The band of the O-H stretch of weakly hydrogen-bonded OH bonded to Hf and Si (one mode per cell) at the reacting site after the step B-O-H* + HfCl4 → B-O-HfCl3* + HCl (earlier: BCl3 binds at O-H and loses Cl as HCl, then H2O replaces the grafted group's Cl with OH, releasing HCl (twice)) on α-cristobalite SiO2(101) with a single-silanol density of 4.9 nm⁻² (1.6 nm² cell) was studied in PBEsol (remark: not checked against measurements; the product may have lower forms), where its I_IR per cell (E ⊥ surface) equals 110 km/mol.